DFT results

DFT (r2SCAN) gives BaFeRhP2 (I-4m2) (+1% uniaxial strain along [001]) (remark: without LO-TO splitting) a top optical phonon of 400 cm⁻¹. LDA+SOC predicts that trigonal Ca$_{3}$Mg$_{2}$Cu$_{2}$As$_{4}$ (P-3m1, No. 164) (in the unit cell of Sr$_{3}$Mg$_{2}$Cu$_{2}$As$_{4}$) (remark: without LO-TO splitting) has a top optical phonon of 284 cm⁻¹. hybrid DFT (HSE06) gives Ba2TaSnO6 (Fm-3m) (remark: without LO-TO splitting) a top optical phonon of 773 cm⁻¹. SG4 predicts that tetragonal Hf$_{2}$ZrInC (P4/mmm, No. 123) (remark: without LO-TO splitting) has a top optical phonon of 596 cm⁻¹. DFT (PBEsol) gives NbPd (P4/nmm) (remark: without LO-TO splitting) a top optical phonon of 234 cm⁻¹. PET-OMat-S (machine-learned potential) predicts that Gd2Si2O7 (C2/m) (at 20 GPa) (remark: without LO-TO splitting) has a top optical phonon of 1052 cm⁻¹. hybrid DFT (HSE06) predicts that orthorhombic NaKAuAs (Ama2, No. 40) (remark: without LO-TO splitting) has a top optical phonon of 220 cm⁻¹. SevenNet-l3i5 (machine-learned potential) gives triclinic ordered Ba$_{0.5}$Ca$_{0.5}$Ge$_{2}$Se$_{5}$ (P1, No. 1) (remark: without LO-TO splitting) a top optical phonon of 288 cm⁻¹. MACE-MPA-0 (machine-learned potential) gives NiAs-type AlP (P6$_{3}$/mmc, No. 194) (under an applied pressure of 2 GPa) (remark: without LO-TO splitting) a top optical phonon of 299 cm⁻¹. PET-OMat-S+D3(BJ) (machine-learned potential) gives orthorhombic ordered Cd$_{0.6}$Zn$_{0.4}$Te (Imm2, No. 44) (remark: without LO-TO splitting) a top optical phonon of 182 cm⁻¹. DFT (PBEsol) gives rhombohedral ordered SnSe$_{0.5}$Te$_{0.5}$ (R-3m, No. 166) (in the unit cell of Pb$_{2}$SeTe) (remark: without LO-TO splitting) a top optical phonon of 133 cm⁻¹. DFT (PBEsol) predicts that Y3CuAl3Ge2 (P-62m) (remark: without LO-TO splitting) has a top optical phonon of 312 cm⁻¹.